* aqueous-phase hydrolysis of the Si-C linkage by H3O⁺ in the Si(CH3)(OH)2-CH3 cluster representing a low-κ organosilicate dielectric, 3 further explicit waters, etchant at 1 mol/L, an alternative to the lowest path found, direct path with no adduct: DLPNO-CCSD(T)/CBS//B3LYP-D4 plus ωB97M-V/SMD solvation (remark: this method missed its lab check; probably too high, as the hydronium must stay beside the bond) ΔG‡ at 25 °C (maximum rise in G from the reactants or any prior minimum) 184.0 kJ/mol
* YAG (Al5Y3O12) (No. 230), interstitial chromium: r2SCAN with HSE06 band edges (remark: a lower state may be missing; an unsure finite-size correction; such peaks were too low in GaN) PL peak position for radiative hole capture by the +2 charge state 1.83 eV
* polar orthorhombic ZrO2 (space group 29) with cation-site Er at 6.25% and compensating O vacancies on 1.56% of the O sublattice, (001) film at 0% biaxial strain, one quasi-random Zr30Er2O63 cell, uniform polarization reversal through the tetragonal structure: DFT-LDA (remark: the same calculation in r2SCAN+rVV10 missed its lab check; real films switch at far lower fields) ideal coercive field from the steepest point of the switching energy profile, forward 7.1 MV/cm, intrinsic switching field from the maximum slope of the energy path, backward 5.6 MV/cm
* amorphous InGaZnO4 of low density (4.75 g/cm³), O atom (bonded to 3 Ga; 2.52 Å from the defect) at an O vacancy holding one H (charge +1; as H on metal; the missing O was bonded to 2 In and 1 Ga; nearest metals Ga at 1.7 Å, In at 2.2 Å, In at 2.3 Å, Ga at 3.0 Å and Zn at 3.1 Å): LAK on r2SCAN geometries (remark: such values missed their lab check; a learned potential made the glass) ¹⁷O quadrupole coupling constant (C_Q) 5.53 MHz
* Ti2N (No. 136), iridium diffusion by exchange with a vacancy, on Ti's site, paired with a vacancy of Ti: PBEsol on r2SCAN geometries (remark: not checked against measurements) solute–vacancy binding energy (positive = attractive) 0.57 eV
* Ga in place of one Al atom 2.9 Å below the Al-terminated NiAl(100) surface: rev-vdW-DF2 (remark: this method missed its lab check on pure metals) E_seg (vs. equivalent site 5.7 Å deep, negative when this site is preferred) 0.00 eV
* amorphous In-Ga-Zn oxide (In:Ga:Zn = 3:2:1), metal with a share of the trapped electrons at an O vacancy (charge 0): HSE06 on r2SCAN geometries (remark: such values missed their lab check; a learned potential made the glass; some sites aren't minima in HSE06; some sites include a lasting rearrangement of the glass) ⁷¹Ga QCC magnitude (C_Q), avg. of 19 sites where the metal is Ga 19.1 MHz, lower end of the range of unsigned ⁷¹Ga quadrupole couplings C_Q at 19 such gallium sites 13.0 MHz, magnitude of the strongest ⁷¹Ga NMR quadrupolar coupling C_Q among 19 such Ga sites 31.3 MHz, site-to-site variation (1σ) in the magnitude of the ⁷¹Ga nuclear quadrupole coupling constant C_Q among 19 gallium sites 4.5 MHz
* W impurity in a Σ5(001) twist boundary of FCC Rh, 1.38 solute atoms per nm²: GGA-PBEsol (remark: the same calculation in r2SCAN missed its lab check) lowest segregation energy E_seg,min with respect to the most stable solute site in bulk Rh (negative if bound) -0.18 eV